Task: estimate the r²SCAN result for silicon at the selenium position in Se1 Zn1 (neutral, 2 unpaired electrons) (remark: rough, as its electronic state depends on the k-points).
Answer: on-site spring constant k_min of silicon in the most compliant direction 3.9 eV/Å², middle eigenvalue of the on-site force-constant matrix of Si 4.9 eV/Å² and on-site spring constant k_max of silicon in the direction of greatest stiffness 9.1 eV/Å²